When MoCl5 adsorbed on a full inhibitor layer of benzaldehyde (bound by benzaldehyde → benzaldehyde*; 2.2 per nm²), less one molecule per cell, on bare TiN(100) (1.78 nm² cell) is calculated with optB88-vdW//r2SCAN+rVV10 (remark: not checked against measurements; its electronic state is in doubt; the inhibitors move aside, over an unknown barrier), the energy change on adsorption of the intact molecule (negative if bound) is -5.25 eV.
When the reaction [C6H5O3P]H* + MoO2Cl2 → [C6H5O3P]MoO2Cl* + HCl at a full inhibitor layer of phenylphosphonic acid (bound by PhPO3H2 + OH* → PC6H6O3* + H2O; 3.4 per nm²), less one molecule per cell, on amorphous SiO2 with 4.1 OH per nm² (1.45 nm² cell, gas at 10 Pa) is calculated with transition-state theory on optB88-vdW//r2SCAN+rVV10 (remark: not checked against measurements; a chelated product may be lower; one patch of a glass that a learned potential made; the slab has a lower form; with estimated vibrations), the log10 k$_r$ (reverse reaction, k$_r$ in s⁻¹) at 400 °C is 11.4.
When the reaction Ru(acac)3 → Ru(acac)2* + acac* (Ru(acac)3 = tris(acetylacetonato)ruthenium) on a-HfO$_2$ with an OH site density of 6.7 sites/nm² (simulation cell cross-section 2.39 nm²) is calculated with r2SCAN+rVV10 (remark: not checked against measurements; one patch of a glass that a learned potential made), the adsorbed-product state energy with respect to the isolated reactants is -0.92 eV.
We ran transition-state theory on r2SCAN+rVV10 on the reaction [C5H14NSi]* + Y(MeCp)3 → MeCp* + [C5H14NSi]Y(MeCp)2* (Y(MeCp)3 = tris(methylcyclopentadienyl)yttrium) at a full inhibitor layer of (dimethylamino)trimethylsilane (bound by SiMe3(NMe2) → SiC5H14N* + ½ H2; 2.0 per nm²) on bare W(110) surface (1.48 nm² supercell, gas pressure 10 Pa) (remark: not checked against measurements; from a constrained structure, not a true saddle; with estimated vibrations) and found that its base-10 logarithm of the Arrhenius A factor for reaction from the adsorbed precursor state in s⁻¹ at 250 °C is 13.1 and its log10[k(250 °C)/s⁻¹] for the adsorbed precursor state reacting is -5.3.
We ran transition-state theory on optB88-vdW//r2SCAN+rVV10 on the reaction HfCl4 → HfCl3* + Cl* at a full inhibitor layer of acetone (bound by acetone → C3H5O* + ½ H2; 4.4 per nm²), less one molecule per cell, on bare Ru(0001) surface (1.57 nm² supercell, gas pressure 10 Pa) (remark: not checked against measurements; from a constrained structure, not a true saddle; the inhibitors move aside, over an unknown barrier; the product can fall back, so it assumes a further step that takes 1 s; with estimated vibrations) and found that its log₁₀ of the net reaction rate per surface site (s⁻¹) at 150 °C, side reactions ignored is -0.5, its log₁₀ of the net reaction rate per surface site (s⁻¹) at 250 °C, side reactions ignored is -0.8 and its log₁₀ of the net reaction rate per surface site (s⁻¹) at 350 °C, side reactions ignored is -2.7.
When bis(acetylacetonato)dioxomolybdenum adsorbed on bare Cu(111) surface (simulation cell cross-section 1.48 nm²) is calculated with transition-state theory on r2SCAN+rVV10, the Arrhenius activation energy of molecular desorption at 250 °C is 2.14 eV, the log10(ν$_{des}$ / s⁻¹) for desorption of the intact molecule at 250 °C is 19.2, the log10 of the molecular desorption rate constant in s⁻¹ at 150 °C is -6.3, the log10 of the molecular desorption rate constant in s⁻¹ at 250 °C is -1.4, the log10 of the molecular desorption rate constant in s⁻¹ at 350 °C is 1.9 and the log10 of the molecular desorption rate constant in s⁻¹ at 450 °C is 4.2.
We ran transition-state theory on r2SCAN+rVV10 on the reaction C4H11OSi* → CH3* + C3H8OSi* at a full inhibitor layer of methoxytrimethylsilane (bound by SiMe3(OMe) → SiC4H11O* + ½ H2; 2.6 per nm²) on bare Mo(110) surface (simulation cell cross-section 1.54 nm²) (remark: this method missed its lab check on layers' densities and losses; a higher saddle may lie on the way; other bonds change too; with estimated vibrations) and found that its Arrhenius activation energy for the forward reaction (250 °C) is 0.68 eV, its forward log10 A (A in s⁻¹, 250 °C) is 12.9, its common logarithm of the forward-reaction rate coefficient in s⁻¹ at 250 °C is 6.3 and its log10 of the forward rate per site in s⁻¹ at 250 °C, ignoring the reverse reaction is 6.3.
We ran transition-state theory on HSE06-D3(BJ)//r2SCAN+rVV10 on the reaction C4H11O3Si* + H2O → Si(nBu)(OH)3 + OH* at a full inhibitor layer of butyltrihydroxysilane (bound by Si(nBu)(OH)3 + NH2* → SiC4H11O3* + NH3; 3.4 per nm²) on amorphous Si$_3$N$_4$ with surface densities of 4.3 NH$_2$ and 4.3 NH per nm² (1.16 nm² supercell, gas pressure 10 Pa) (remark: r2SCAN+rVV10 missed its lab check on layers' densities and losses; its edge-sharing tetrahedra may be unusually reactive; one patch of a glass that a learned potential made; the slab has a lower form) and found that its log₁₀ of the net reaction rate per surface site (s⁻¹) at 150 °C, side reactions ignored is -17.3, its log₁₀ of the net reaction rate per surface site (s⁻¹) at 250 °C, side reactions ignored is -14.0, its log₁₀ of the net reaction rate per surface site (s⁻¹) at 350 °C, side reactions ignored is -11.8 and its log₁₀ of the net reaction rate per surface site (s⁻¹) at 450 °C, side reactions ignored is -10.2.